Calculated properties

1. otherwise H-covered Ge(001)-2×1, reaction GeCl4(g) → GeCl3* + Cl* (dissociative adsorption) at the two atoms of one dimer (bare Ge and bare Ge), 2.56 nm² cell: RPBE//r2SCAN+rVV10 (remark: not checked against measurements) adsorption energy of the reactant before it reacts (negative values mean binding) 0.29 eV, E(product) − E(separated reactants) -1.34 eV
2. amorphous-phase SiO2, θ(F) = 4.1 nm⁻², ligand transfer F* + NbCl5 → Cl* + NbFCl4, which hands Cl to a top Si atom (originally bonded to 3 O and 1 F), 1.45 nm² cell: RPBE//r2SCAN+rVV10 (remark: not checked against measurements; one patch of a glass that a learned potential made; the surface is metastable, as it has a lower form) ΔE_ads before reaction (negative if bound) 0.43 eV, energy of reaction between the separated reactants and the separated products 0.26 eV, reaction energy from the separated reactants to the adsorbed products, before desorption 0.63 eV, energy change on desorption of the gaseous product -0.37 eV
3. β-Si3N4(0001) with NH2 and NH coverages of 6.0 and 6.0 nm⁻², etch step (*N)ZrF3 + HCl(g) → *NH + ZrClF3(g) (HCl breaking the last Zr-N back bond; once the site has reacted with 2 HF; Zr in place of the reacting Si atom; the site also has a dative bond to *NH2), 1.50 nm² cell: HSE06-D3(BJ)//r2SCAN+rVV10 (remark: not checked against measurements; a lower adsorbed state, with the proton already passed, may exist) ΔE_ads prior to reaction (< 0 when bound) -0.37 eV
4. fluorinated α-Al2O3 (0001) surface with an F coverage of 10.2 nm⁻², ligand transfer F* + NbCl5 → Cl* + NbFCl4, which hands Cl to a top Al atom (originally bonded to 2 O and 2 F), 1.37 nm² cell: ωB97M-V//r2SCAN+rVV10 (remark: not checked against measurements; the starting site has a lower form) ΔE_ads before reaction (negative if bound) -1.41 eV, energy of reaction between the separated reactants and the separated products -0.11 eV, reaction energy from the separated reactants to the adsorbed products, before desorption -1.42 eV, energy change on desorption of the gaseous product 1.31 eV
5. Si(110) surface with each topmost Si atom bonded to one H atom, etch step (*Si)(*SiH)2Si• + PF5(g) → (*Si)(*SiH)2SiF + PF4(g) (the dangling bond taking F from PF5), 1.25 nm² cell: HSE06-D3(BJ)//r2SCAN+rVV10 (remark: not checked against measurements) ΔE_ads prior to reaction (< 0 when bound) -0.14 eV, net energy change from isolated reactants to isolated products -0.16 eV, reaction energy from separated reactants to adsorbed products -0.42 eV, E_des of the gaseous product 0.26 eV
6. clean (010)-oriented β-Ga2O3 surface, etch step CH2F2(g) → CH2F (on 1 O) + F (on 2 Ga), with the surface's O-Ga formed (CH2F2 breaking its C-F bond), 1.37 nm² cell: HSE06-D3(BJ)//r2SCAN+rVV10 (remark: not checked against measurements; the surface is metastable, as it has a lower form) ΔE_ads prior to reaction (< 0 when bound) -0.67 eV, energy change on forming the product from the separated reactants -2.29 eV
7. clean (10-10) surface of InN, reaction NH3(g) → NH2* + H* (dissociative adsorption; NH2 goes to the In atom and H to the N atom) at two top atoms that face each other across a trough (bare In and bare N), 1.61 nm² cell: r2SCAN+rVV10 (remark: not checked against measurements) adsorption energy of the reactant before it reacts (negative values mean binding) -1.47 eV, E(product) − E(separated reactants) -1.67 eV
8. hydroxylated monoclinic HfO2(-111) surface with terminal and bridging OH densities of 2.3 and 2.3 nm⁻², respectively, reaction O-Ti(OiPr)3* + H2O → O-Ti(OH)(OiPr)2* + iPrOH (co-reactant's ligand exchange; following O-H* + Ti(OiPr)4 → O-Ti(OiPr)3* + iPrOH; the grafted Ti is bonded to two O of the surface), 1.31 nm² cell: RPBE//r2SCAN+rVV10 (remark: not checked against measurements) adsorption energy of the reactant before it reacts (negative values mean binding) -0.57 eV, E(separated products) − E(separated reactants) -0.41 eV, reaction energy from separated reactants to adsorbed products, before desorption 0.90 eV, ΔE_des of the gaseous product -1.31 eV
9. bare (101) surface of anatase TiO2, reaction SiH2Cl2 → SiH2Cl* + Cl* (dissociative adsorption), 1.16 nm² cell: r2SCAN+rVV10 (remark: not checked against measurements) ΔE_ads of the pre-reaction complex (negative when bound) -0.75 eV, E_product − E_separated reactants at the lowest-energy site found -1.55 eV
10. bare bixbyite In2O3(111), etch step *InF2 + HF(g) → *InF2-F + H (on 1 O), where F is shared with In and In (HF splitting its H-F bond; once the site has reacted with 2 HF), 1.78 nm² cell: HSE06-D3(BJ)//r2SCAN+rVV10 (remark: not checked against measurements) ΔE_ads prior to reaction (< 0 when bound) -1.21 eV, energy change on forming the product from the separated reactants 0.01 eV
11. β-phase ZrF4(100) with a single added ZrF4 unit, ligand transfer F* + NbCl5 → Cl* + NbFCl4, which hands Cl to the added Zr atom (originally bonded to 6 F), 1.54 nm² cell: HSE06-D3(BJ)//r2SCAN+rVV10 (remark: not checked against measurements) ΔE_ads before reaction (negative if bound) -1.04 eV, energy of reaction between the separated reactants and the separated products 0.06 eV, reaction energy from the separated reactants to the adsorbed products, before desorption -1.09 eV, energy change on desorption of the gaseous product 1.15 eV
12. 2×1 reconstruction of the clean Ge(001) surface, reaction SiHCl3(g) → SiCl3* + H* (dissociative adsorption; SiCl3 goes to the Sn atom and H to the Ge atom) at the two atoms of one dimer (bare Ge and bare Sn), 2.56 nm² cell: HSE06-D3(BJ)//r2SCAN+rVV10 (remark: not checked against measurements) adsorption energy of the reactant before it reacts (negative values mean binding) -0.62 eV, E(product) − E(separated reactants) -1.58 eV